First-principles data

At the r²SCAN level, a neutral In-on-As antisite (next to 3 Ga and 1 In) in InGa3N2As2 (space group Pm) (32-atom cell, from the pure elements) shows an energy of formation of 2.37 eV.

According to rev-vdW-DF2, a Sb_{Pt} center in Pt (platinum) (space group Fm-3m, no. 225) (sublattice concentration 1/27) (remark: doubtful: it includes the strain energy of another functional's geometry) has a substitution energy E_sub of -0.63 eV.

At the r²SCAN level, the MgYPt4Al2 (11-20) surface (space group R-3m, no. 166) (10.7 Å slab) shows a work function of 4.35 eV.

According to r²SCAN, the BaCaAs2 (11-20) surface (space group P-6m2, no. 187) (7.1 Å slab) (remark: doubtful: the k-mesh, or the interpolation on it, may be too coarse) has a shortest interatomic distance d_min of 2.491 Å.

According to SevenNet-0 (machine-learned potential), BaAu2GaGe (space group I-4m2, no. 119) has a bulk modulus of 64 GPa.

According to r²SCAN, Mn3Cu4Ge2 (space group P-62m) has a cell length a of 6.995 Å, a lattice parameter c of 2.817 Å, a mass density of 7.848 g cm⁻³, an average nearest-neighbor distance ⟨dNN⟩ of 2.507 Å and a shortest interatomic distance d_min of 2.483 Å.

According to r²SCAN+rVV10, the (100) surface of Cs2SnHg2Te4 (space group C2/m) (8.1 Å film) has a surface energy γ of 0.30 J m⁻².

According to vdW-DF-C09, the MnPdAl2 (110) surface (space group P4/mmm, no. 123) (8.0 Å slab) has a near-Fermi-level density of states (DOS, window half-width ≈ 0.2 eV) of 0.550 states/eV per atom, a spin polarization near EF of -18.78 % and a largest atomic spin magnetic moment of 3.021 Bohr magnetons.